DFT results

Formula & Symmetry & Method & Remark & ΔE$_f$ [eV atom⁻¹] \\
\hline
PdHf$_2$N & P6$_3$/mmc & MS2 & - & -1.16 \\
HfTaGa & Ima2 & r²SCAN-L & - & -0.36 \\
In2Ga2PSbAsN & Pm & GGA-PBEsol & - & -0.04 \\
GaAgCs$_2$Cl$_6$ & Fm-3m & HSE & doubtful: it includes the strain energy of another functional's geometry & -1.47 \\
Zn$_2$RhBa & R3m & SOGGA11 & - & -0.35 \\
Sn$_2$Zn$_2$S$_3$Se & Cm & HSE & - & -0.58 \\
La$_2$Mg & P4/mmm & r²SCAN & - & -0.07 \\
InTlCaBrCl$_3$ & Cm & LDA & doubtful: it includes the strain energy of another functional's geometry & -1.58 \\
InSnSb2 & R-3m & AM05 & - & -0.01 \\
ZnN2F2 & C2/m & vdW-DF2 & - & -1.48 \\
Ge$_4$S$_7$O & Cm & HSE & doubtful: it includes the strain energy of another functional's geometry & -0.32 \\
Mg$_2$Pb$_2$S$_3$Se & R-3m & mBEEF & doubtful: it includes the strain energy of another functional's geometry & -0.97 \\
InAlRbCsO$_4$ & P2/m & GGA-PBEsol & - & -1.82 \\
Cs2TeF4Cl2 & I4/mmm & r²SCAN+D4 & - & -2.26 \\
AgRbTe & P6$_3$/mmc & SevenNet-l3i5 (machine-learned potential) & - & -0.65 \\
PbMg$_2$SiSb$_4$ & I-4 & HSE & - & -0.11 \\
Ni$_2$La$_2$GeSi & P-6m2 & revTPSS & doubtful: it includes the strain energy of another functional's geometry & -0.70 \\
Sr$_3$CaBa$_2$F$_6$ & C2/m & r²SCAN+SOC & - & -3.06 \\
HfAsN & P4/nmm & GGA-PBEsol & - & -1.15 \\
InBPSb & Pmm2 & r²SCAN & - & 0.01 \\
AlNi$_2$Mo & P4/mmm & SCAN & doubtful: it includes the strain energy of another functional's geometry & -0.35 \\
Nb$_2$Ta & Fd-3m & GGA-PBEsol & - & 0.13 \\
BaCaGa & I4mm & HSE & doubtful: it includes the strain energy of another functional's geometry & -0.27 \\
Cd$_4$HgSeTe$_4$ & R3m & vdW-DF3-opt1 & doubtful: it includes the strain energy of another functional's geometry & -0.36 \\